Simulation summary

Q: What does r2SCAN+rVV10 give for C14H11O4Rb [C2/c, No. 15]?
A: The m*e (∥ layers) is 2.8 m₀, the electron density-of-states effective mass is 3.8 m₀, the effective DOS Nc (T = 300 K) is 1.8e+20 per cm³, the splitting between the lowest and second-lowest conduction bands is 0.00 eV, the mh* is 2.8 m₀ and the in-plane effective mass of holes is 1.9 m₀.

Q: What does r2SCAN+rVV10 give for Gd3BiO4I4 [Amm2, No. 38]?
A: The m*e (∥ layers) is 2.9 m₀, the electron density-of-states effective mass is 6.0 m₀, the effective DOS Nc (T = 300 K) is 3.7e+20 per cm³, the energy separation to the next conduction band of the same spin is 0.01 eV, the mh* is 0.84 m₀ and the in-plane effective mass of holes is 0.56 m₀.

Task: estimate the r2SCAN+rVV10 result for Ag2NpI8 [C2/m].
Answer: m*e (∥ layers) 17 m₀, electron density-of-states effective mass 8.1 m₀, effective DOS Nc (T = 300 K) 5.7e+20 per cm³, energy separation to the next conduction band of the same spin 0.04 eV, mh* 2.1 m₀ and in-plane effective mass of holes 2.5 m₀

Q: What does r2SCAN give for RaBi2F12 [P1, No. 1]?
A: The m*e (∥ layers) is 1.4 m₀, the electron density-of-states effective mass is 1.4 m₀, the effective DOS Nc (T = 300 K) is 4.1e+19 per cm³, the splitting between the lowest and second-lowest conduction bands is 0.78 eV, the mh* is 23 m₀ and the in-plane effective mass of holes is 16 m₀.

Q: What does r2SCAN+rVV10 give for MgSnI4 [C2/m, No. 12]?
A: The m*e (∥ layers) is 0.31 m₀, the electron density-of-states effective mass is 1.0 m₀, the effective DOS Nc (T = 300 K) is 2.5e+19 per cm³, the splitting between the lowest and second-lowest conduction bands is 0.57 eV, the mh* is 0.66 m₀ and the in-plane effective mass of holes is 0.56 m₀.

Task: estimate the r2SCAN+rVV10 result for GaUBr6 [C2/m].
Answer: m*e (∥ layers) 3.7 m₀, electron density-of-states effective mass 8.4 m₀, effective DOS Nc (T = 300 K) 6.1e+20 per cm³, energy separation to the next conduction band of the same spin 0.03 eV, mh* 1.5 m₀ and in-plane effective mass of holes 1.0 m₀

Task: estimate the r2SCAN+rVV10 result for Y2Te5O13 [P-1].
Answer: m*e (∥ layers) 1.5 m₀, electron density-of-states effective mass 1.4 m₀, effective DOS Nc (T = 300 K) 4e+19 per cm³, splitting between the lowest and second-lowest conduction bands 0.16 eV, mh* 2.6 m₀ and in-plane effective mass of holes 3.2 m₀

Task: estimate the r2SCAN+rVV10 result for C40H24N6O8Zn2 [P-1, No. 2].
Answer: m*e (∥ layers) 6.4 m₀, electron density-of-states effective mass 5.6 m₀, effective DOS Nc (T = 300 K) 3.3e+20 per cm³, splitting between the lowest and second-lowest conduction bands 0.00 eV, mh* 4.2 m₀ and in-plane effective mass of holes 7.0 m₀

Task: estimate the r2SCAN+rVV10 result for C4H10N4Na2O7 [P-1, No. 2].
Answer: m*e (∥ layers) 8.4 m₀, electron density-of-states effective mass 11 m₀, effective DOS Nc (T = 300 K) 8.8e+20 per cm³, splitting between the lowest and second-lowest conduction bands 0.00 eV, mh* 26 m₀ and in-plane effective mass of holes 18 m₀

Q: What does r2SCAN+rVV10 give for GeAsP [P1, No. 1]?
A: The m*e (∥ layers) is 0.31 m₀, the electron density-of-states effective mass is 0.43 m₀, the effective DOS Nc (T = 300 K) is 7e+18 per cm³, the splitting between the lowest and second-lowest conduction bands is 1.09 eV, the mh* is 0.38 m₀ and the in-plane effective mass of holes is 0.57 m₀.

Task: estimate the r2SCAN+rVV10 result for C7H6AgNO2 [Pna21].
Answer: m*e (∥ layers) 12 m₀, electron density-of-states effective mass 11 m₀, effective DOS Nc (T = 300 K) 9.6e+20 per cm³, splitting between the lowest and second-lowest conduction bands 0.00 eV, mh* 2.2 m₀ and in-plane effective mass of holes 1.5 m₀

Q: What does r2SCAN+rVV10 give for CmBr4 [P-1, No. 2]?
A: The m*e (∥ layers) is 15 m₀, the electron density-of-states effective mass is 14 m₀, the effective DOS Nc (T = 300 K) is 1.3e+21 per cm³, the energy separation to the next conduction band of the same spin is 1.02 eV, the mh* is 2.8 m₀ and the in-plane effective mass of holes is 2.0 m₀.

Q: What does r2SCAN+rVV10 give for C6H8Cu2I2N2 [P-1, No. 2]?
A: The m*e (∥ layers) is 17 m₀, the electron density-of-states effective mass is 11 m₀, the effective DOS Nc (T = 300 K) is 9e+20 per cm³, the splitting between the lowest and second-lowest conduction bands is 0.09 eV, the mh* is 6.2 m₀ and the in-plane effective mass of holes is 5.4 m₀.

Q: What does r2SCAN+rVV10 give for Pu2NI3 [C2/m, No. 12]?
A: The m*e (∥ layers) is 8.1 m₀, the electron density-of-states effective mass is 7.8 m₀, the effective DOS Nc (T = 300 K) is 5.5e+20 per cm³, the energy separation to the next conduction band of the same spin is 0.04 eV, the energy distance to the bottom of the conduction band of opposite spin is 0.44 eV and the mh* is 29 m₀.

Task: estimate the r2SCAN result for LaBi5O9 [Cm, No. 8].
Answer: m*e (∥ layers) 0.81 m₀, electron density-of-states effective mass 2.4 m₀, effective DOS Nc (T = 300 K) 9.2e+19 per cm³, splitting between the lowest and second-lowest conduction bands 1.09 eV, mh* 3.6 m₀ and in-plane effective mass of holes 2.4 m₀

Q: What does r2SCAN+rVV10 give for BiGa2AlSe6 [C2/c, No. 15]?
A: The m*e (∥ layers) is 0.29 m₀, the electron density-of-states effective mass is 0.66 m₀, the effective DOS Nc (T = 300 K) is 1.3e+19 per cm³, the splitting between the lowest and second-lowest conduction bands is 0.72 eV, the mh* is 1.4 m₀ and the in-plane effective mass of holes is 1.0 m₀.